[a mean-field microkinetic model on optB88-vdW//rev-vdW-DF2 (worse than guessing on published processes)] thermal ALD growth of rhodium on Rh(111) using Rh(acac)(CO)2–O2–NH3 cycles, doses: 10 Pa for 2 s then 100 Pa for 10 s then 100 Pa for 10 s, with 5 s purges, acac: acetylacetonate (remark: this model missed its lab check; depends on steps whose barriers are unknown; the model has no sink for the precursor's carbon, so any that stays limits growth; self-limited growth): net Rh growth per cycle at 200 °C = 5.3 atoms/nm²
[a mean-field microkinetic model on RPBE//rev-vdW-DF2 (worse than guessing on published processes)] thermal ALD of RhSi on Si-terminated MnP-type RhSi(011) (axes b < a < c) from Rh(CH2CHCH2)3, then SiH3Cl, doses: 10 Pa for 2 s then 100 Pa for 10 s, with 5 s purges (remark: this model missed its lab check; growth from the precursor alone may be false; the precursor already loosens a ligand as it lands; the model has no sink for the precursor's carbon, so any that stays limits growth; some by-products' volatility is assumed; unlimited, CVD-like growth from an endless supply of gas, with solid C favoured): net Rh growth per cycle at 400 °C = 0.54 atoms/nm², net Si growth per cycle at 400 °C = 0.71 atoms/nm²